DFT results

| Formula | Symmetry | Theory | Result |
|---|---|---|---|
| orthorhombic Ba2Al2Se5 | Pbca | r2SCAN+rVV10 | density 4.67 g/cm³; energy above competing phases 5 meV/atom; cohesive energy 4.54 eV/atom |
| cubic ZrVCu4 | F-43m | r2SCAN | formation energy -0.1 eV per atom |
| La3BC2N | Cmcm | r2SCAN | density 6.21 g/cm³; energy above competing phases -7 meV/atom; cohesive energy 6.18 eV/atom; states at Fermi level 0.29 per eV per atom |
| IrPd2Sb2Te | Pnma | r2SCAN | shear modulus 31 GPa; Young's modulus 86 GPa |